## amorphous Ga-Zn oxide (Ga:Zn = 1:2), Zn atom (bonded to 4 O; 2.39 Å from the defect) (the lower in coupling of 2 such) at interstitial H (charge -1; as a hydroxyl; nearest metals Zn at 2.4 Å, Zn at 2.4 Å, Zn at 2.4 Å, Zn at 2.7 Å and Ga at 2.9 Å)
r2SCAN meta-GGA results
remark: such values missed their lab check; a learned potential made the glass; it may ionize in a larger cell; metals trap two of the electrons, and in HSE06 such forms are almost never as stable as charge +1; includes a lasting rearrangement of the glass; the sign means little, as η is near 1
electric quadrupole interaction constant C_Q(⁶⁷Zn): -26.0 MHz
quadrupolar asymmetry: 0.91

## a free-standing (101) film of 5 cation layers cut from tetragonal (P42/nmc) HfO2, indexed on a 3.6 × 3.6 × 5.2 Å cell, with 1 HF taken up on each face per 45 Å² cell
PBEsol on r2SCAN+rVV10 geometries results
remark: not checked against measurements; the bare film is only metastable
reaction energy per HF taken up by the bare film (negative if exothermic): -2.265 eV

## amorphous LaAlO3, reaction Al-O + CH3OH → Al-OCH3 + H-O of one molecule with one Al-O bond, at one 1.72 Å bond picked for a low transition state, with the attacked Al bonded to 4 O, and the leaving O to 1 Al and 2 La at angles of 103° and 143° to the bond
PBE0-D3(BJ) on r2SCAN+rVV10 geometries results
remark: the same calculation in r2SCAN+rVV10 missed its lab check on reaction energies; a learned potential made the glass; other bonds change too; the search is unsure in glasses with a metal; the attacked bond doesn't fully break
product-state energy with the free molecule plus empty glass as the zero of energy (negative = more stable): 0.47 eV

## loss of one Br atom from adsorbed MoBr₄ to the Mo(110) surface, leaving MoBr₃* and Br*, at an aluminum precoverage of 14.3 atoms per nm², 1.12 nm² surface supercell
harmonic transition-state theory on r2SCAN+rVV10//rev-vdW-DF2 results
remark: the same calculation in rev-vdW-DF2 missed its lab check on clean surfaces' barriers; it may split as it lands; may be too fast, as any rise to the separated fragments isn't counted
log10 of the rate constant of the forward reaction in s⁻¹ at 200 °C: 9.8
log10 of the rate constant of the forward reaction in s⁻¹ at 300 °C: 10.3
log10 of the rate constant of the forward reaction in s⁻¹ at 400 °C: 10.6

## α-cristobalite SiO2(101) with 4.9 single silanols per nm², O atom (in C6H13O3V; bonded to V) of the adsorbed product of the step O-VO(OiPr)2* + H → O-VO(OiPr)(OCMe2)* + H2 (earlier: VO(OiPr)3 binds at O-H and loses OiPr as iPrOH), coverage 0.61 per nm²
r2SCAN ΔSCF on r2SCAN+rVV10 geometries results
remark: not checked against measurements; the product may have lower forms
core-level O 1s binding-energy shift (relative to O bonded to V in gaseous VO(OiPr)3): -0.72 eV
initial-state part of the O 1s shift (relative to O bonded to V in gaseous VO(OiPr)3): -0.23 eV
final-state (screening) part of the O 1s shift (relative to O bonded to V in gaseous VO(OiPr)3): -0.49 eV

## three-reactant thermal ALD of platinum on the Pt(111) facet, with a Pt(CH₃)₂(CO)₂ dose, then an O₂ dose, then a H₂ dose, doses: 10 Pa for 2 s then 100 Pa for 10 s then 100 Pa for 10 s, with 5 s purges
a mean-field microkinetic model on optB88-vdW//rev-vdW-DF2 (worse than guessing on published processes) results
remark: this model missed its lab check; the model has no sink for the precursor's carbon, so any that stays limits growth; saturation is unsure, as dense layers rebuild the surface; self-limited growth, with solid C favoured
net Pt gain per ALD cycle at a substrate temperature of 100 °C: 7.4 atoms/nm²

## adsorbed iron cluster of 2 atoms on clean AlN(10-10), most stable structure located, not reacted with the substrate
DFT (PBEsol) results
remark: the same calculation in r2SCAN+rVV10 missed its lab check
island binding energy per atom with respect to well-separated adatoms (> 0 if bound): 0.76 eV
adatom detachment energy (one atom, final state an isolated adatom): 1.52 eV
energy per atom relative to the bulk metal: 1.94 eV
per-atom atomisation energy of the adsorbed cluster into gas-phase atoms, leaving the clean slab: 3.72 eV

## amorphous InGaZnO4 of low density (5.24 g/cm³), In atom (bonded to 6 O; 2.91 Å from the defect) at an O vacancy with one H 2.4 Å away (charge -1; as H on metal; the missing O was bonded to 1 Ga and 2 Zn; the metals nearest to the vacant site are Zn at 1.5 Å, Ga at 1.6 Å, Zn at 1.6 Å, Zn at 3.5 Å and Ga at 3.6 Å)
r2SCAN meta-GGA results
remark: not checked against measurements; a learned potential made the glass; metals trap two of the electrons, and in HSE06 such forms are almost never as stable as charge +1; without the cell's charged background, about 0.2 eV higher per unit of positive charge; with the core hole its sign may differ
initial-state In 1s binding energy relative to the average for indium in the defect-free film: -0.27 eV
initial-state chemical shift of the In 1s XPS binding energy from the same atom's defect-free value: -0.05 eV

## zircon-type hafnium silicate, substitutional Cu impurity at the Hf site, total magnetic moment 4 μB for q = +1 and 3 μB for q = 0
r2SCAN meta-GGA results
remark: the same atoms are lower as another defect; the spin is unsure; one charge would lose its carrier to a band; from an extrapolated curve; such barriers missed their lab check, and real ones can be far lower
nonradiative hole capture barrier in the Marcus approximation, charge state 0 before capture: 0.14 eV

## Si (silicon) in Fd-3m, Cl interstitial at the perfect screw (0°) dislocation, Burgers vector 1/2⟨110⟩, line along ⟨110⟩, core structure: glide set, reconstructed with a double period, one defect per 15.4 Å of line
dielectric-dependent r2SCAN hybrid on r2SCAN geometries results
remark: the same calculation in r2SCAN missed its lab check
binding energy to the dislocation in charge state +1 (positive = attractive): 2.83 eV

## polar orthorhombic (Pca21) Hf0.5Zr0.5O2 with Ge on 6.25% of the cation sites and Ce on 6.25% of the cation sites, stress-free, one quasi-random Hf14Zr14Ge2Ce2O64 cell, single domain, axis 1 the long one and 3 along the polarization as counted from fluorite
r2SCAN+rVV10 results
remark: not checked against measurements
33 component of the piezoelectric stress tensor e: -1.94 C m⁻²
31 component of the piezoelectric stress tensor e: -2.00 C m⁻²
32 component of the piezoelectric stress tensor e: -1.84 C m⁻²
15 component of the piezoelectric stress tensor e: -0.33 C m⁻²
24 component of the piezoelectric stress tensor e: 0.98 C m⁻²

## In-Zn-O in the amorphous phase (In:Zn at. ratio 1:2), O atom (bonded to 2 In and 2 Zn; 2.77 Å from the defect) at interstitial H (charge +1; as a hydroxyl; nearest metals Zn at 2.4 Å, Zn at 2.5 Å, In at 2.7 Å, In at 2.7 Å and Zn at 3.0 Å)
LAK on r2SCAN geometries results
remark: such values missed their lab check; a learned potential made the glass
NQCC C_Q for ¹⁷O: -3.46 MHz

## sphalerite zinc selenide, substitutional N impurity at the Se site, charge state -1
r2SCAN meta-GGA results
N off-site displacement Δr: 0.00 angstrom

## Ir in Fm-3m, randomly placed Zn atoms on Ir sites, 2.9 per 100 lattice sites, atoms at rest, averaged over directions
LDA + Kubo-Greenwood on PBEsol geometries results
residual resistivity ρ_0: 11.2 μΩ·cm
ρ_res/c (c = defect concentration): 3.9 μΩ cm per % of sites

## Ge–Si bond cleavage in GeH₂(SiH₃)-SiH₃ (a cluster model of SiGe) by HF in aqueous solution, extra explicit H2O: 2, etchant: 1 mol/L, pathway: direct, no adduct
LC-ωPBE-D3(BJ)/SMD//B3LYP-D4 results
remark: this method missed its lab check
G(reactant complex) − G(separated reactants) at 25 °C: 30.3 kJ/mol
ΔG‡ relative to separated reactants (Ge–F forming, Ge–Si breaking, 3 H transfers, 25 °C): 199.3 kJ/mol
Gibbs free energy change from the separated reactants to the product complex at 25 °C: 26.3 kJ/mol

## a single Mn adatom on Ti(0001) under 3% of biaxial compression
transition-state theory on PBEsol results
remark: not checked against measurements; the search for paths was incomplete; the adatom is metastable, as it's lower once it enters or rearranges the surface; probably depends on the cell's size; functionals disagree on its spin; the clean slab's structure differs between functionals
single-path hopping rate in the most favourable direction at 25 °C: 1e+10 s⁻¹
single-path hopping rate in the most favourable direction at 100 °C: 3.7e+10 s⁻¹
single-path hopping rate in the most favourable direction at 250 °C: 1.6e+11 s⁻¹

## the reaction CH2C* → CHC* + H* on Al-terminated NiAl(100)
rev-vdW-DF2 results
remark: this method missed its lab check
barrier height from the adsorbed reactant to the transition state: 0.90 eV

## aqueous [Bi(CH3N5)2(OH)2(H2O)]⁺, roughly square pyramidal, singlet, ligand bound by 2 ring N, protonated at ring N ×2; ligand, in any protonation state: 5-aminotetrazolate
B3LYP-D4/C-PCM with no outer waters results
Bi-N(ring) coordination bond length: 2.518 angstrom
shortest bismuth–hydroxide bond length: 2.146 angstrom
longest Bi–OH bond length: 2.170 angstrom
length of the Bi–O(aqua) bond: 2.770 angstrom

## Ta₂AlC in P6₃/mmc, vacancy-assisted Ge migration, substitutional on the Al site, paired with V_Al
optB86b-vdW on r2SCAN geometries results
remark: the same calculation in r2SCAN missed its lab check; diffusion in real samples may be far faster
diffusion activation energy at the equilibrium vacancy concentration, bulk Al reference: 3.40 eV

## amorphous Ga-Zn oxide (Ga:Zn = 1:1), Zn atom (bonded to 5 O at 1.95 to 2.33 Å), defect-free, quenched sample 6
HSE06 on r2SCAN geometries results
remark: such values missed their lab check; a learned potential made the glass
electric quadrupole interaction constant C_Q(⁶⁷Zn): 16.5 MHz

## Ta2N in P-31m, interstitial Pt
r2SCAN meta-GGA results
remark: not checked against measurements
heat of solution of Pt from bulk platinum: 5.53 eV

## cubic Sc2O3 in Ia-3, Al on Sc's site next to F on O's site, charge +1, on the Sc site with 6 O at 2.12 Å, atom: Sc with 5 O at 2.03 to 2.16 Å and 1 F at 2.27 Å, 2.3 Å from the defect
HSE06 ΔSCF on r2SCAN geometries results
remark: such values missed their lab check, which had only other elements
ΔE_B(Sc 2p) relative to the same site in the perfect lattice: 0.50 eV
Sc 2p binding energy minus its site-averaged value in the defect-free lattice: 0.47 eV

## rutile tin dioxide, substitutional Ag impurity at the Sn site, total magnetic moment 1 μB for q = 0 and 2 μB for q = -1
DD-r2SCAN results
remark: from an extrapolated curve; such barriers missed their lab check, and real ones can be far lower
ΔE_b for hole capture, q = -1 (classical, from potential energy curves along the configuration coordinate): 0.35 eV

## amorphous In-Zn oxide (In:Zn = 1:3), O atom (neighbours Zn at 1.92 Å (which has 4 O), Zn at 1.93 Å (4 O), In at 2.06 Å (5 O), Zn at 2.32 Å (4 O); 3.52 Å from the defect) at an O vacancy (charge +2; the missing O was bonded to 2 In and 1 Zn; nearest metals In at 2.4 Å, In at 2.4 Å, Zn at 2.7 Å, Zn at 3.0 Å and Zn at 3.4 Å), 1 eV broadening, energy scale calibrated to ZnO's measured peak
r2SCAN with a full core hole results
remark: not checked against measurements; a learned potential made the glass
σ_peak (O K-edge absorption, 1st of 3 peaks): 0.95 Mb
O K-edge XANES peak height (absolute cross section, 2nd of 3 peaks): 0.86 Mb
O K-edge XANES intensity at the top of peak 3 of 3 (as a cross section): 0.58 Mb

## reaction in which H₂SO₅ in water oxidizes the silicon–germanium bond of the SiGe model cluster SiH₃-GeH₃, one-step oxidation mechanism, with 3 additional explicit waters, etchant as a preformed complex at 1 M
LC-ωPBE-D3(BJ)/SMD//B3LYP-D4 results
remark: this method missed its lab check; ωB97M-V's barriers for Ge and SiGe are far above those from measured etch rates
ΔG‡(25 °C, largest rise from reactants or any earlier minimum): 147.8 kJ/mol
log₁₀(k_TST/s⁻¹) per bond (25 °C, [preassociated etchant] = 1 M): -13.1

## TeO₂ (amorphous), reaction Te-O + HF → Te-F + H-O of one molecule with one Te-O bond, for the bond with the lowest-lying transition state identified
r2SCAN+rVV10 results
remark: barely checked against measurements; a learned potential made the glass; probably about 0.2 eV too low, to judge by coupled cluster on molecules; the molecule may have easier ways to react
activation energy relative to the molecule's lowest-energy state next to the bond: 0.55 eV

## wurtzite-phase Ga₀.₆₇Sc₀.₃₃N (0001) layer between two grounded Zr-terminated ZrB₂ (0001) contacts, 8 cation monolayers (ML), ordered zigzag-chain arrangement of the rarer cation, AlB₂-type ZrB₂ lattice-matched to the film by strain, one domain
RPBE on r2SCAN+rVV10 geometries results
remark: the same calculation in r2SCAN+rVV10 missed its lab check; an interface reacted; carriers spilled into the film in r2SCAN+rVV10, so barriers and fields reflect a pinned band edge, not the interface; includes any change in the interface's bonding
change in electron Schottky barrier height on polarization reversal (P away from minus toward the electrode): -1.77 eV

## A-type lanthanum oxide, pair made of a substitutional Ge impurity at the La site and a missing O atom, charge 0, spin 1/2, on the O site with 4 La at a mean 2.39 Å, about Cs symmetry, nucleus: La with 6 O at 2.36 to 2.56 Å, 3.97 Å from the atom with the most spin, mean of 2 alike
HSE06 hybrid DFT results
remark: this charge is never the stable one; the isotropic part lacks core polarization
smallest-magnitude principal value of the ¹³⁹La hyperfine tensor: 23.6 MHz
intermediate-magnitude principal value of the ¹³⁹La hyperfine tensor: 24.6 MHz
lanthanum-139 principal hyperfine constant A_zz (largest in magnitude): 39.2 MHz

## HfO2 on Si(001), Si atom (bonded to 1 O at 1.74 Å and 2 Si at 2.42 to 2.43 Å; 0.0 Å from the defect's centre; 0.1 Å into the Si from the interface) at a Si dangling bond (backed by two Si and one O) (charge -1; 0.1 Å into the Si from the interface) in a stack
HSE06 ΔSCF results
remark: atoms' shifts narrowly missed their lab check; one small model of the interface; the frozen core made Si's shifts 12% too large in test molecules
Si 2p BE shift vs. the same atom without the defect: -1.48 eV

## product complex of the gas-phase protolysis Co(Me-amd)2 + HCOOH → Co(Me-amd)(HCOO) + HMe-amd, quartet; HMe-amd: N,N'-dimethylacetamidine, Me-amd: N,N'-dimethylacetamidinate
r2SCAN-D4//ωB97X-D3(BJ) results
remark: not checked against measurements
relative enthalpy at 298 K (vs. separated reactants): -132.8 kJ/mol

## one sulfur atom incorporated substitutionally on the titanium sublattice 1.0 Å beneath the C49-TiSi₂(021) surface terminated by silicon, a < c < b, off-site S after relaxation
rev-vdW-DF2 results
remark: this method missed its lab check on pure metals; the real surface would probably be partly covered by its own adatoms; metastable, as the impurity lies lower away from the site; reference state: metastable, as a structure with a displaced host atom lies lower
E_seg (vs. equivalent site 4.5 Å deep, negative when this site is preferred): -1.87 eV

## gaseous GeO(OH)2, name: dihydroxooxogermanium
binary-encounter-Bethe (BEB) theory on G0W0 levels//ωB97X-D3(BJ) results
remark: not checked against measurements
k_iz (Maxwellian, T_e = 2 eV): 1.2e-16 m³/s
k_iz (Maxwellian, T_e = 3 eV): 1.2e-15 m³/s
k_iz (Maxwellian, T_e = 5 eV): 8.7e-15 m³/s
k_iz (Maxwellian, T_e = 10 eV): 5.1e-14 m³/s